Simulation summary

Formula & Space group & System & Theory & Remark & Conduction-band effective mass [mₑ] \\
\hline
trigonal Hf₃S₅Te & P31m, No. 157 & freestanding sheet, 4-layer stack & rVV10 & - & 0.44 \\
rhombohedral HgS₂Zr & R-3m, No. 166 & - & SG4 & doubtful: the gap is so narrow that the bands may be inverted & 0.44 \\
rhombohedral BeCd₃SeTe₃ & R3m, No. 160 & - & PBEsol & - & 0.10 \\
monoclinic Cs₄Se₅Te & Cm, No. 8 & - & PBEsol & - & 0.52 \\
monoclinic Hf₂S₄Se₂Sn & Cm, No. 8 & freestanding sheet, 2-layer stack & mTASK & - & 0.49 \\
rhombohedral LiNa₂Rh₃S₆ & R-3, No. 148 & - & HSE12s & doubtful & 0.41 \\
Ag4SiGeTe6 & Cm & - & r2SCAN & doubtful & 0.09 \\
wurtzite-stannite Ag₂GeS₄Zn & - & - & HSE03 & - & 0.20 \\
tetragonal AsBaHMg & P4/nmm, No. 129 & - & BEEF-vdW & - & 0.60 \\
CdZn2Te3 & Cmc21 & - & HSE06 & - & 0.11 \\
tetragonal CdCsLiTe₂ & I-4m2, No. 119 & - & mBEEF & - & 0.23 \\
CsZnI3 & C2/m & - & MS0 & doubtful & 0.89 \\
orthorhombic BaBr₃Rb & Pmmn, No. 59 & - & HSE12s & - & 0.39 \\
monoclinic ClSbSe & P2₁/m, No. 11 & freestanding sheet, 2-layer stack & rVV10 & - & 0.25 \\
rhombohedral Ge₆Se₈Sn & R-3, No. 148 & freestanding sheet, 2-layer stack & r2SCAN & - & 0.48 \\
orthorhombic Cs₂PdSeTe & Pmc2₁, No. 26 & - & vdW-DF3-opt1 & - & 0.69 \\
hexagonal CaHPZn & P6₃mc, No. 186 & - & r2SCAN+rVV10 & - & 0.40 \\
SrAu2SiSe4 & I222 & - & PBEsol+D3 & - & 0.24 \\
FrKCl2 & R-3m & - & r2SCAN+D3(BJ) & - & 0.40 \\
rhombohedral Au₄Br₈Li₃Na & R-3m, No. 166 & - & PBEsol & - & 0.40 \\
monoclinic Nb₃O₁₀V & Pm, No. 6 & - & r2SCAN+rVV10 & doubtful & 1.27 \\
monoclinic LaMoN₃ & P2₁/m, No. 11 & - & r2SCAN & - & 1.03 \\
NaLiZnTe2 & P3m1 & - & r2SCAN+SOC & - & 0.14 \\
tetragonal Cs₂I₄Mg & I4/mmm, No. 139 & - & PBEsol+D3 & - & 0.43 \\
cubic AsFrK₂ & Fm-3m, No. 225 & - & HSE06 & - & 0.12 \\
trigonal S₃Sc₂ & P-3m1, No. 164 & freestanding sheet, number of layers: 1 & HSE06+D3 & - & 0.72 \\
trigonal O₆SnTi₂ & P-31m, No. 162 & - & r2SCAN+D3(BJ)-ATM & - & 0.85 \\
trigonal C₃Ge₂S₃SiZn₃ & P31m, No. 157 & - & PBEsol & - & 0.34 \\
K2Sb2STeSe2 & P1 & - & PBEsol & - & 0.18 \\
triclinic Cs₂K₄Pd₃PtRb₂Te₈ & P1, No. 1 & - & HSE06 & doubtful & 0.46 \\
monoclinic I₆MgPb₂ & C2/m, No. 12 & - & vdW-DF-C09 & - & 0.40 \\
Ca3SnSe4 & Pm-3m & - & r2SCAN & doubtful: the gap is so narrow that the bands may be inverted & 0.07 \\